At the r²SCAN+rVV10 with HSE06 band edges level, the 4H SiC(10-10)/TiO2(110) (P42/mnm) interface shows a hole barrier from SiC into TiO2 of 2.16 eV and an electron barrier from TiO2 into SiC of 1.92 eV.
At the r²SCAN+rVV10 with HSE06 band edges level, the tetragonal Th2N2Te(102)/rhombohedral Ba2NF(10-14) interface shows a hole barrier from Th2N2Te into Ba2NF of 0.707 eV and an electron barrier from Ba2NF into Th2N2Te of 0.914 eV.
At the r²SCAN+rVV10 with HSE06 band edges level, the cubic MgO(100)/tetragonal AgLaOS(001) interface, lattice match 3 shows a hole barrier from MgO into AgLaOS of -2.52 eV and an electron barrier from AgLaOS into MgO of 1.78 eV.
At the r²SCAN+rVV10 with HSE06 band edges level, the monoclinic La2SiO5(100)/cubic BeS(110) interface shows a hole barrier from La2SiO5 into BeS of -0.761 eV and an electron barrier from BeS into La2SiO5 of 1.40 eV.
According to r²SCAN+rVV10 with HSE06 band edges, the orthorhombic Bi2O2S(021)/hexagonal MgTe(10-10) interface has a hole barrier from Bi2O2S into MgTe of -0.229 eV and an electron barrier from MgTe into Bi2O2S of -2.01 eV.
According to r²SCAN+rVV10 with HSE06 band edges, the trigonal SiO2(01-11)/trigonal AlAsO4(01-12) interface has a hole barrier from SiO2 into AlAsO4 of 0.326 eV and an electron barrier from AlAsO4 into SiO2 of 1.96 eV.
At the r²SCAN+rVV10 with HSE06 band edges level, the cubic KCl(100)/rhombohedral KPrS2(0001) interface, lattice match 3 (remark: 4f levels left out) shows a hole barrier from KCl into KPrS2 of -2.86 eV and an electron barrier from KPrS2 into KCl of 0.661 eV.
At the r²SCAN+rVV10 with HSE06 band edges level, the trigonal MgCl2(0001)/tetragonal AgInSe2(103) interface, lattice match 2 shows a hole barrier from MgCl2 into AgInSe2 of -2.99 eV and an electron barrier from AgInSe2 into MgCl2 of 3.13 eV.